At the DFT (PBEsol) level, trigonal Ir2Zn3 intermetallic (No. 164) shows a polycrystalline shear modulus in the Voigt-Reuss-Hill approximation of 53.22 GPa, a Young's modulus (Voigt–Reuss–Hill average) of 143.8 GPa, an elastic modulus C11 of 243.3 GPa, an elastic modulus C12 of 131.6 GPa, an elastic modulus C13 of 88.45 GPa and an elastic modulus C33 of 349.7 GPa.
At the mBEEF level, MgCdZnS3 (R3m) shows a hole effective mass (harmonic mean over directions) of 0.603 m₀.
At the AM05 level, orthorhombic GaAlIn2Ba4O10 (No. 44) shows a conduction-band effective mass of 0.28 m₀.
According to HISS, Ta2Mo3IrAl2 (P4mm) has a calculated band gap of 0.00 eV.